Simulation summary

Formula & System & Theory & d$_{min}$(Cl_molecule–W_surface) [Å] & Minimum Hf(molecule)–F(inhibitor) distance [Å] & Height of the precursor Hf atom above the topmost heavy atom of the undisturbed layer [Å] & Bader net charge of the adsorbate [e] \\
\hline
W(110) (clean surface) & HfCl4 adsorbed on a full inhibitor layer of hexafluoroacetylacetone (enol) (bound by Hhfac → C5HO2F6* + ½ H2; 2.0 per nm²), 1.48 nm² supercell & r2SCAN+rVV10 & 2.66 & 2.44 & 0.3 & 0.06 \\